Computed values

Calculations on a V_Si-2H complex near the HfO2/Si(001) interface (interface 1 (HfO2 on the upper Si(001) face), 3.1 Å into the Si) with DFT-r2SCAN (remark: one site in one model; includes a wider rearrangement of the stack; its rebonding leaves an atom further out short of a bond; not checked against measurements) yield a binding energy (positive if bound) relative to 2 separate atoms of interstitial H 7.9 Å into the Si (Fermi level at the VBM of Si) of 2.60 eV and a binding energy (positive if bound) relative to 2 separate atoms of interstitial H 7.9 Å into the Si (Fermi level at mid-gap of Si) of 4.11 eV.